{"compound": "CeVCl6", "space_group": "C2/m", "method": "r2SCAN+U+rVV10", "net magnetic moment [μB per atom]": 0.38}